Computed values

D022 Al3Hf; r2SCAN meta-GGA; energy of formation -0.4 eV per atom
YbSr11Ba24O36 [Pmmm, no. 47], non-spin-polarized; r2SCAN0; energy of formation -2.8 eV per atom
Mn5Si [C2/m, no. 12]; r2SCAN meta-GGA; energy of formation -0.1 eV per atom
Ti2NbSi2 [P4/mbm]; DFT (PBEsol); energy of formation -0.8 eV per atom
cubic double perovskite TaScBa2O6; HSE06 hybrid DFT; energy of formation -3.3 eV per atom
Ca9Si5 [P63/m]; r2SCAN meta-GGA; energy of formation -0.5 eV per atom
TiSc2N3 [Immm, no. 71]; r2SCAN meta-GGA; energy of formation -2.1 eV per atom
Ga3In28AsO48 [P-1, no. 2]; HSEsol; energy of formation -1.7 eV per atom